cubic Y2O3, pair made of a hydrogen interstitial defect and yttrium-site zirconium, charge -1, spin 1/2, on the Y site with 6 O at a mean 2.28 Å, about C1 symmetry, nucleus: O with 1 Zr at 2.17 Å and 3 Y at 2.25 to 2.32 Å, 2.17 Å from the atom with the most spin by HSE06 => p-projected spin magnetization within the atom's PAW sphere 0.009 electrons
gaseous Zn4(C5H9O2)4(Et)4 (C5H9O2 has SMILES [O-]CC1CCCO1), from the crystal with space group I41/a, 2 formula units per primitive cell by rev-vdW-DF2 => net dipole moment 0.59 D, lowest ω_harm 15 cm-1, ⟨Zn–C⟩ 1.966 Å, ⟨Zn–O⟩ 2.108 Å